Computed values

Task: estimate the SCAN+rVV10 result for Ta2Co (I4/mcm).
Answer: E_f -0.21 eV/atom

Task: estimate the rVV10 result for VWSe2Te2 (P3m1, #156).
Answer: E_f -0.31 eV/atom

Q: What does AM05 give for Cd5S2Se2Te (R3m, #160)?
A: The E_f is -0.52 eV/atom.

Q: What does r²SCAN give for MgZnCuInS4 (I-4, #82)?
A: The E_f is -0.99 eV/atom.

Task: estimate the SOGGA result for TlGa2Al3As6 (P3m1, #156).
Answer: E_f -0.20 eV/atom

Task: estimate the PET-OMAD-S (machine-learned potential) result for Cd2Zn2SSe3 (P3m1).
Answer: E_f -0.62 eV/atom

Q: What does GGA-PBEsol give for CaMg2Pd3 (P4/mmm, #123)?
A: The E_f is -0.64 eV/atom.

Q: What does WC give for CdCo3O4 (R-3m, #166) (remark: not the ground state)?
A: The E_f is -0.81 eV/atom.

Task: estimate the r2SCAN+D3(BJ)-ATM result for Zr6ScGa2N3 (C2/m).
Answer: E_f -1.13 eV/atom

Task: estimate the HSE result for GaSb3N3As (P3m1, #156).
Answer: E_f 0.43 eV/atom

Task: estimate the r²SCAN result for HfTiNi6 (P-6m2, #187).
Answer: E_f -0.46 eV/atom

Q: What does r²SCAN give for BaCu4P2 (Cmmm, #65)?
A: The E_f is -0.49 eV/atom.

Task: estimate the AM05 result for MgSn4SeTe4 (I4mm, #107).
Answer: E_f -0.39 eV/atom

Task: estimate the GGA-PBEsol result for PtCu (Pm-3m).
Answer: E_f -0.09 eV/atom

Task: estimate the HSE result for CaCuRuGe2 (I-4m2, #119).
Answer: E_f -0.41 eV/atom

Q: What does HSE give for Mg8SeTe7 (P3m1, #156)?
A: The E_f is -1.08 eV/atom.

Task: estimate the GGA-PBEsol result for CdHg3ZnSe5 (Imm2, #44).
Answer: E_f -0.36 eV/atom

Q: What does LAK give for Zr8Co3Ni (P422, #89) (remark: doubtful: it includes the strain energy of another functional's geometry)?
A: The E_f is -0.06 eV/atom.

Q: What does optPBE-vdW give for CaMg2Ag3 (P4/mmm)?
A: The E_f is -0.28 eV/atom.

Q: What does r²SCAN give for LaCuBi2 (P4/nmm, #129)?
A: The E_f is -0.63 eV/atom.

Q: What does LAK give for Cd2Hg2S3Se (Amm2, #38) (remark: doubtful: it includes the strain energy of another functional's geometry)?
A: The E_f is -0.47 eV/atom.

Q: What does AM05 give for MgHgZn2Te4 (Cm, #8)?
A: The E_f is -0.43 eV/atom.

Task: estimate the GGA-PBEsol result for PtPdSi4 (P4/mmm).
Answer: E_f -0.39 eV/atom

Q: What does HSE give for MgCd3Ge8 (R-3m, #166)?
A: The E_f is 0.18 eV/atom.